First-principles data

| Crystal | Case | Functional | Remark | Stable charge state throughout the Ge band gap [e] |
|---|---|---|---|---|
| interstitial H near the interface of GeO2 on Ge(110) | 1.8 Å into the amorphous GeO2 from interface 2, bonded to 1 O at charge +1, bonded to 1 O at charge -1 | HSE | one site in one model; shallow levels aren't counted; its depth differs with its charge | 1 |